Calculated properties

Formula; System; Method; Remark; Result
β-Si3N4(0001) with 6.0 OH and 6.0 NH per nm², carrying the product of Mo(cht)(CO)3 → Mo(cht)(CO)2* + CO; reaction Mo(cht)(CO)2* + H2 → MoH(CO)2(cht·H)*, cell footprint 1.50 nm²; ωB97M-V//r2SCAN+rVV10; "not checked against measurements; an approximate top, which may be no true saddle; the precursor's own reaction is doubtful; the slab has a lower form"; "transition-state energy relative to the adsorbed state 1.53 eV; ETS − E(separated reactants) 1.44 eV"
SiC (4H polytype, (0001) surface, one H bound to each top Si); reaction Si-H* + Hf(OtBu)4 → Si-Hf(OtBu)3* + tBuOH (Hf(OtBu)4 = tetrakis(tert-butoxo)hafnium), cell footprint 1.56 nm²; r2SCAN+rVV10; "this method missed its lab check on barriers; from a constrained structure, not a true saddle; on the hexagonally stacked one of this polytype's two terraces"; "transition-state energy relative to the adsorbed state 2.23 eV; ETS − E(separated reactants) 1.55 eV"
clean TiN(100); "reaction Ru(tmm)(CO)3 → Ru(tmm)(CO)2* + CO* (Ru(tmm)(CO)3 = tricarbonyl(trimethylenemethane)ruthenium) at a full inhibitor layer of octylphosphonic acid (bound by OctPO3H2 → PC8H18O3* + ½ H2; 5.0 per nm²), less one molecule per cell,, cell footprint 1.78 nm²"; optB88-vdW//r2SCAN+rVV10; "not checked against measurements; from a constrained structure, not a true saddle; its electronic state is in doubt"; transition-state energy relative to the adsorbed state 3.54 eV
bare Cu(110) slab; "reaction [C6H6N]* + MoCl5 → Cl* + [C6H6N]MoCl4* at a full inhibitor layer of aniline (bound by aniline → C6H6N* + ½ H2; 3.7 per nm²), cell footprint 1.08 nm²"; r2SCAN+rVV10; "not checked against measurements; a lower path may exist; an unconfirmed saddle; the adsorbed precursor is ionized, so this holds only at about one per cell"; transition-state energy relative to the adsorbed state 0.51 eV
hydroxylated monoclinic ZrO2(-111), with 4.5 bridging OH per nm², carrying the product of O-H* + MoCp2H2 → O-MoH2(C5H5)* + CpH; reaction MoH2(C5H5)* + H2 → MoH3(C5H5)* + H* (with that H on an atom that held the fragment), cell footprint 1.33 nm²; optB88-vdW//r2SCAN+rVV10; "not checked against measurements; a higher saddle may lie on the way; an unconfirmed saddle"; "transition-state energy relative to the adsorbed state 0.75 eV; ETS − E(separated reactants) 0.60 eV"
a-Al2O3 slab with 7.2 surface OH per nm²; "reaction C6H15Si* + H2 → C6H16Si + H* at a full inhibitor layer of butyl(dimethylamino)dimethylsilane (bound by SiMe2(nBu)(NMe2) + H* → SiC6H15* + C2H7N; 2.7 per nm²), cell footprint 1.11 nm²"; HSE06-D3(BJ)//r2SCAN+rVV10; "r2SCAN+rVV10 missed its lab check on layers' densities and losses; one patch of a glass that a learned potential made; the slab has a lower form"; "transition-state energy relative to the adsorbed state 2.31 eV; ETS − E(separated reactants) 2.23 eV; reaction energy before product desorption, relative to the separated reactants 0.93 eV; reaction energy between isolated reactants and isolated products 1.66 eV; by-product desorption energy 0.74 eV"
amorphous Ta2O5 with 4.7 OH/nm², functionalized by O-H* + MoOF4 → O-MoOF3* + HF; reaction MoOF3* + H2 → MoHF3(OH)*, cell footprint 1.27 nm²; HSE06-D3(BJ)//r2SCAN+rVV10; "not checked against measurements; one patch of a glass that a learned potential made; the precursor's own reaction is doubtful; the slab has a lower form"; "transition-state energy relative to the adsorbed state 2.47 eV; ETS − E(separated reactants) 2.40 eV; reaction energy before product desorption, relative to the separated reactants 1.10 eV"
Si(100)-(2×1):H with one H per dimer atom; "reaction C4H10O3P* + H2O → BuPO3H2 + OH* at a full inhibitor layer of butylphosphonic acid (bound by BuPO3H2 + H* → PC4H10O3* + H2; 5.1 per nm²), cell footprint 1.18 nm²"; ωB97M-V//r2SCAN+rVV10; r2SCAN+rVV10 missed its lab check on layers' densities and losses; "transition-state energy relative to the adsorbed state 1.19 eV; ETS − E(separated reactants) 0.74 eV; reaction energy before product desorption, relative to the separated reactants -0.49 eV; reaction energy between isolated reactants and isolated products 0.83 eV; by-product desorption energy 1.32 eV"
bare Pt(111) slab; "reaction C4H9S* + H2O → BuSH + OH* at a full inhibitor layer of butanethiol (bound by BuSH → C4H9S* + ½ H2; 5.4 per nm²), cell footprint 1.67 nm²"; rev-vdW-DF2//r2SCAN+rVV10; "r2SCAN+rVV10 missed its lab check on layers' densities and losses; the reference surface relaxed to a lower form"; "transition-state energy relative to the adsorbed state 1.84 eV; ETS − E(separated reactants) 1.68 eV; reaction energy before product desorption, relative to the separated reactants 1.66 eV; reaction energy between isolated reactants and isolated products 1.93 eV; by-product desorption energy 0.27 eV"
amorphous WO3 with 4.1 OH/nm² (model of the native oxide on W); "reaction Mo(PhEt)2 → C16H19Mo* + H* (by C-H scission; Mo(PhEt)2 = bis(ethylbenzene)molybdenum), cell footprint 1.46 nm²"; HSE06-D3(BJ)//r2SCAN+rVV10; "r2SCAN+rVV10 missed its lab check on barriers; a lower path may exist; an electron probably moves on adsorption; its electronic state is in doubt; one patch of a glass that a learned potential made; the adsorbed molecule is an ion"; transition-state energy relative to the adsorbed state 3.82 eV
w-CoO(0001) with a bridging OH density of 5.7 × 10¹⁴ cm⁻² (Co native oxide model); reaction Si(nPr)(OMe)3 → Si(nPr)(OMe)2* + OMe* (Si(nPr)(OMe)3 = trimethoxy(propyl)silane), cell footprint 1.40 nm²; HSE06-D3(BJ)//r2SCAN+rVV10; "r2SCAN+rVV10 missed its lab check on barriers; a higher saddle may lie on the way; a lower path may exist; includes a rearrangement of the surface"; transition-state energy relative to the adsorbed state 0.78 eV
amorphous MoO3, OH coverage 4.1 nm⁻² (native MoOx model); "reaction O-[C4H12NSi]* + Ru(EtCp)2 → O-Ru(EtCp)* + [C4H12NSi]EtCp (Ru(EtCp)2 = bis(ethylcyclopentadienyl)ruthenium) at a full inhibitor layer of bis(dimethylamino)dimethylsilane (bound by SiMe2(NMe2)2 + H* → SiC4H12N* + C2H7N; 2.0 per nm²), less one molecule per cell,, cell footprint 1.46 nm²"; optB88-vdW//r2SCAN+rVV10; "not checked against measurements; from a constrained structure, not a true saddle; its electronic state is in doubt; one patch of a glass that a learned potential made; the adsorbed precursor is ionized, so this holds only at about one per cell"; transition-state energy relative to the adsorbed state 3.43 eV
HfO2(-111) (monoclinic, hydroxylated, terminal OH 2.3/nm², bridging OH 2.3/nm²); reaction MoOCl4 → MoOCl3* + Cl*, cell footprint 1.31 nm²; rev-vdW-DF2//r2SCAN+rVV10; "r2SCAN+rVV10 missed its lab check on barriers; a higher saddle may lie on the way; a lower path may exist; includes a surface proton's move; other bonds change too; the adsorbed molecule has a nearly broken bond"; transition-state energy relative to the adsorbed state 0.53 eV
bare W(110) slab; "reaction C6H6N* + NH3 → aniline + NH2* at a full inhibitor layer of aniline (bound by aniline → C6H6N* + ½ H2; 2.7 per nm²), cell footprint 1.48 nm²"; optB88-vdW//r2SCAN+rVV10; "r2SCAN+rVV10 missed its lab check on layers' densities and losses; includes a rearrangement of the surface"; transition-state energy relative to the adsorbed state 0.68 eV
disordered RuO2 layer on Ru(0001), with 3.8 OH per nm² (a model of ruthenium's native oxide), carrying the product of MoCl5 → MoCl4* + Cl*; reaction MoCl4* + H2 → MoHCl3* + HCl, 1.57 nm² cell; RPBE//r2SCAN+rVV10; "not checked against measurements; a lower path may exist; a structure isn't fully relaxed; its electronic state is in doubt; one patch of a glass that a learned potential made; the precursor's own reaction is doubtful"; "transition-state energy relative to the adsorbed state 1.19 eV; ETS − E(separated reactants) 1.22 eV"
amorphous SiO2 with 4.1 F per nm²; reaction MoOCl4 → MoOCl3* + Cl*, 1.45 nm² cell; rev-vdW-DF2//r2SCAN+rVV10; "r2SCAN+rVV10 missed its lab check on barriers; one patch of a glass that a learned potential made; the slab has a lower form"; "transition-state energy relative to the adsorbed state 2.65 eV; ETS − E(separated reactants) 2.10 eV"
bare cubic TaN(100), distorted; reaction MoOF4 → MoF4* + O*, cell footprint 1.54 nm²; RPBE//r2SCAN+rVV10; "r2SCAN+rVV10 missed its lab check on barriers; a lower path may exist; a structure isn't fully relaxed; its electronic state is in doubt; the ideal slab's distortion is peculiar to this cell"; "transition-state energy relative to the adsorbed state 1.28 eV; ETS − E(separated reactants) -2.80 eV"
hydroxylated (0001) surface of wurtzite ZnO with 5.6 bridging OH groups per nm²; reaction Mo(CO)6 → MoC6O6* (in which the surface's O-H bond parts), cell footprint 1.08 nm²; rev-vdW-DF2//r2SCAN+rVV10; "r2SCAN+rVV10 missed its lab check on barriers; the polar slab has an unscreened field"; "transition-state energy relative to the adsorbed state 0.24 eV; ETS − E(separated reactants) -0.08 eV"
Ge(100)-(2×1):H with one H per dimer atom; reaction MoO2Cl2 → MoO2Cl2* (in which the surface's Ge-Ge bond parts), cell footprint 1.28 nm²; optB88-vdW//r2SCAN+rVV10; "r2SCAN+rVV10 missed its lab check on barriers; its electronic state is in doubt"; "transition-state energy relative to the adsorbed state 1.21 eV; ETS − E(separated reactants) 0.68 eV"
Si0.5Ge0.5(100), with OH on each dimer's Si and H on its Ge, on alternate sides of the row; reaction Ge-H* + MoO2Cl2 → Ge-MoO2Cl* + HCl, 1.22 nm² cell; rev-vdW-DF2//r2SCAN+rVV10; "r2SCAN+rVV10 missed its lab check on barriers; a lower path may exist; a lower, reacted state exists; one random arrangement of the alloy"; transition-state energy relative to the adsorbed state 1.06 eV
bare Ru(0001); "reaction HfCp(NMe2)3 → Hf(C5H5)(NMe2)2* + NMe2* (HfCp(NMe2)3 = (cyclopentadienyl)tris(dimethylamido)hafnium) at a full inhibitor layer of (dimethylamino)trimethylsilane (bound by SiMe3(NMe2) → SiC5H14N* + ½ H2; 1.9 per nm²), 1.57 nm² cell"; optB88-vdW//r2SCAN+rVV10; "not checked against measurements; from a constrained structure, not a true saddle; the inhibitors move aside, over an unknown barrier"; transition-state energy relative to the adsorbed state 2.34 eV
bare Co(0001) slab; "reaction C6H17N2Si* → CH2* + C5H15N2Si* at a full inhibitor layer of bis(dimethylamino)dimethylsilane (bound by SiMe2(NMe2)2 → SiC6H17N2* + ½ H2; 0.7 per nm²), cell footprint 1.47 nm²"; rev-vdW-DF2//r2SCAN+rVV10; r2SCAN+rVV10 missed its lab check on layers' densities and losses; barrier height 0.13 eV
bare C54-TiSi2(001); "reaction HfCl4 → HfCl3* + Cl* at a full inhibitor layer of pyridine (bound by pyridine → C5H4N* + H*; 3.8 per nm²), less one molecule per cell,, 1.57 nm² cell"; rev-vdW-DF2//r2SCAN+rVV10; "not checked against measurements; a higher saddle may lie on the way; the slab has a lower form"; transition-state energy relative to the adsorbed state 1.67 eV
a-TiO2 slab with 4.1 surface OH per nm²; "reaction Ru(acac)2(CO)2 → RuC12H14O6* (in which its C bonds to the surface's O; Ru(acac)2(CO)2 = bis(acetylacetonato)dicarbonylruthenium), cell footprint 1.46 nm²"; rev-vdW-DF2//r2SCAN+rVV10; "r2SCAN+rVV10 missed its lab check on barriers; a lower, reacted state exists; one patch of a glass that a learned potential made"; transition-state energy relative to the adsorbed state 1.10 eV
hydroxylated hexagonal La2O3(0001), with 10.0 OH per nm²; reaction MoF6 → MoF5* + F*, 1.20 nm² cell; r2SCAN+rVV10; "this method missed its lab check on barriers; includes a surface proton's move; other bonds change too; the slab has a lower form; the surface has many forms, and lower ones may exist"; transition-state energy relative to the adsorbed state 0.83 eV
hydroxylated rutile SnO2(110), with 4.7 terminal OH and 4.7 bridging OH per nm²; reaction Ru(dmbd)(CO)3 → Ru(dmbd)(CO)2* + CO (Ru(dmbd)(CO)3 = tricarbonyl(2,3-dimethylbutadiene)ruthenium), cell footprint 1.29 nm²; optB88-vdW//r2SCAN+rVV10; "r2SCAN+rVV10 missed its lab check on barriers; sensitive to the slab's thickness"; "transition-state energy relative to the adsorbed state 1.21 eV; ETS − E(separated reactants) 0.43 eV"